DFT results

1. orthorhombic C<sub>12</sub>H<sub>12</sub>NaO<sub>12</sub>Sm (C222<sub>1</sub>): r²SCAN+rVV10 electron effective mass 3.40 m₀
2. orthorhombic Fe<sub>2</sub>WB<sub>4</sub> (Immm): r²SCAN cell volume per atom 8.4 Å3/atom
3. Y4TlIn3 (P4/mmm): r²SCAN cell volume per atom 26.6 Å3/atom
4. Cs2CrBr2Cl4 (Fmmm): r²SCAN+U+rVV10 plasma energy ħω_p 0.90 eV, RMS Fermi velocity 1.20 ×10⁵ m/s, interconnect figure of merit ρλ 81.7 ×10⁻¹⁶ Ω m², lowest plasma frequency ω<sub>p</sub> 0.55 eV, ħω_p (max) 1.23 eV, electrical resistivity times electron mean free path (ρ·λ) for transport along the best axis 48.3 ×10⁻¹⁶ Ω m²
5. tetragonal AlAgMg<sub>14</sub> (P4/mmm): r²SCAN volume-normalised absorption cross-section of a small spherical particle in water over 400–700 nm 5.1 μm²/μm³, volume-normalised absorption cross-section of a small spherical particle in water over 700–1350 nm 1.2 μm²/μm³
6. rhombohedral Sn<sub>2</sub>BaSb<sub>2</sub> (R-3m): r²SCAN+rVV10 elastic stiffness constant C<sub>11</sub> 81.7 GPa, elastic stiffness constant C<sub>12</sub> 19.5 GPa, elastic stiffness constant C<sub>13</sub> 24.8 GPa, elastic stiffness constant C<sub>33</sub> 52.9 GPa, elastic stiffness constant C<sub>44</sub> 36.0 GPa, elastic stiffness constant C<sub>14</sub> -16.3 GPa
7. RbTl2Al3F12 (R-3m): r²SCAN m* of holes parallel to the (001) plane 16 m₀, effective mass of holes in the c direction 17 m₀
8. tetragonal RhMnO<sub>4</sub> (I4<sub>1</sub>md): r²SCAN+U saturation magnetization 0.39 T, spin polarisation at the Fermi level 100 %